[GGA-PBEsol] Rh2Al2Si (P-3m1): ΔEf = -0.8 eV/atom
[B1WC] C₆H₁₅Cl₃CuN₂O (#33), at 1.5 GPa: maximum local spin moment = 0.623 μ_B
[rMS-RPBEl] ScRuSn5 (P4/mmm): ΔEf = -0.2 eV/atom
[HSE] ordered InAl₀.₅Ga₀.₅Se₃ (#1), +2.25% uniaxial strain along [001], other dimensions held: computed band gap = 2.0 eV
[GGA-PBEsol] Fe2AlGe (Fmm2), spins ferromagnetic: volume = 11 Å³ per atom
[HSE] MgTiZn (#129): computed band gap = 0.0 eV
[DFT-LDA] ordered W₀.₅Mo₀.₅O₃, free-standing 2D crystal, +1.6% biaxial strain in its plane: hole effective mass (harmonic mean over directions) = 1.228 m₀
[mBEEF] BeHgC₂N₄ (#21): volume = 13 Å³ per atom
[GGA-PBEsol] V₂RhPd (#123) (remark: without LO-TO splitting): highest Γ-point phonon frequency = 296 cm^-1
[vdW-DF-cx] Sc5In2N7 (C2/m), C2/m order with 38% unlike pairs: ΔEf = -1.7 eV/atom
[DFT-LDA] CaYSeS (#99): computed band gap = 0.0 eV
[r²SCAN] W₅Ta (#123): volume = 16 Å³ per atom